Calculated properties

compound  system  method  remark  result
atomic H adsorbed on Ru(0001) precovered with 9.8 F per nm²  1.02 nm² cell  r²SCAN+rVV10//rev-vdW-DF2  the same calculation in rev-vdW-DF2 missed its lab check on clean surfaces  energy of formation from H2(g) -0.50 eV; shift in adsorption energy vs. the clean surface (positive if weaker) 0.23 eV
interstitial O in a-InGaZnO4 at a reduced density of 5.53 g/cm³  E_F = E_c, μ = ½E(O2), O_a–O_b peroxo species when q = 0, r(O_a–Zn) = 1.96 Å, r(O_a–In) = 2.13 Å, r(O_b–In) = 2.18, 2.24, 2.33 Å  DD-PBE0  a learned potential made the glass; not checked against measurements, and a related check on crystals missed; one site in one model  defect formation energy, q = 0 0.49 eV